| formula | case | theory | remark | thermodynamic threshold energy at 0 K [eV] |
|---|---|---|---|---|
| the gas-phase dissociative ionization e⁻ + SiF3(dmp) → SiF3⁺ + dmp + 2 e⁻ | dmp: 3-dimethylaminopropyl | PBE0-D3(BJ)//ωB97X-D3(BJ) | not checked against measurements | 13.46 |
| gas-phase dissociative electron attachment e⁻ + Ti(vinyl)Cl3 → Ti(vinyl)Cl2⁻ (rearranged) + Cl | - | ωB97M-V//ωB97X-D3(BJ) | not checked against measurements; unsure, as CCSD(T) disagrees | 2.19 |
| gas-phase dissociative electron attachment e⁻ + OsMe → Os⁻ + CH3 | - | CCSD(T)//ωB97X-D3(BJ) | not checked against measurements | 1.45 |
| gas-phase ion-pair formation e⁻ + TiCl2(OEt) → TiCl(OEt)⁺ + Cl⁻ + e⁻ | - | r²SCAN-D4//ωB97X-D3(BJ) | not checked against measurements | 8.26 |
| gas-phase DEA reaction WCl<sub>2</sub>Br<sub>2</sub> + e⁻ → WClBr<sub>2</sub> + Cl⁻ | - | r²SCAN-D4//ωB97X-D3(BJ) | not checked against measurements | 0.49 |
| gas-phase dissociative electron attachment e⁻ + Si(NMe2)(OH) → Si(OH) + NMe2⁻ | - | ωB97M-V//ωB97X-D3(BJ) | not checked against measurements | 3.58 |
| electron-induced heterolytic cleavage ZrOBr<sub>2</sub> → ZrOBr⁺ + Br⁻ in the gas phase | - | r²SCAN-D4//ωB97X-D3(BJ) | not checked against measurements | 8.24 |
| gas-phase DEA reaction GeS<sub>2</sub> + e⁻ → GeS + S⁻ | - | ωB97M-V//ωB97X-D3(BJ) | not checked against measurements | 0.51 |
| the gas-phase dissociative electron attachment e⁻ + HfOI2 → HfOI + I⁻ | - | B2GP-PLYP-D3(BJ)//ωB97X-D3(BJ) | not checked against measurements | 0.75 |
| gas-phase dissociative ionization e⁻ + RuMe2 → RuMe⁺ + CH3 + 2 e⁻ | - | B2GP-PLYP-D3(BJ)//ωB97X-D3(BJ) | not checked against measurements; a ground state's spin is unsure | 9.73 |
| the gas-phase dissociative electron attachment e⁻ + InMe2F → InMe2⁻ + F | - | CCSD(T)//ωB97X-D3(BJ) | not checked against measurements | 3.94 |
| CHFI⁺ + I + 2e⁻ channel in electron ionization of gaseous CHFI<sub>2</sub> | - | CCSD(T)//ωB97X-D3(BJ) | - | 10.12 |
| process FeF<sub>2</sub>(CO)<sub>4</sub>(g) + e⁻ → FeF(CO)<sub>4</sub>(g) + F⁺(g) + 2e⁻ | - | B2GP-PLYP-D3(BJ)//ωB97X-D3(BJ) | not checked against measurements; the double hybrid and the other functionals disagree; a ground state's spin is unsure | 19.84 |
| the gas-phase dissociative electron attachment e⁻ + SiBr2 → SiBr⁻ + Br | - | B2GP-PLYP-D3(BJ)//ωB97X-D3(BJ) | not checked against measurements | 2.36 |
| gas-phase dissociative ionization e⁻ + MoCp2(OH) → MoCp(OH)⁺ + Cp + 2 e⁻ | - | r²SCAN-D4//ωB97X-D3(BJ) | not checked against measurements | 9.14 |
| the gas-phase ion-pair formation e⁻ + AlMe2(O2CH) → AlMe2⁺ + O2CH⁻ + e⁻ | - | B2GP-PLYP-D3(BJ)//ωB97X-D3(BJ) | not checked against measurements | 8.63 |